Simulation summary

We ran EAM (force field) on PdAuAg (C2, #5) and found that its bulk modulus is 157 GPa. We ran DFT-PBEsol on Mg$_{2}$ScZn (I4/mmm, #139) and found that its bulk modulus is 55 GPa. When CsAgRuBr$_{6}$ (P312, #149) is calculated with PET-OMat-S (machine-learned potential), the bulk modulus is 11 GPa. We ran EAM (force field) on Co$_{6}$Pt$_{2}$Ni (C2/m, #12) and found that its bulk modulus is 188 GPa.